| formula | symmetry | functional | bulk modulus [GPa] |
|---|---|---|---|
| Mn₃Pd₅CuPb intermetallic | P4/mmm | DFT-r2SCAN | 137 |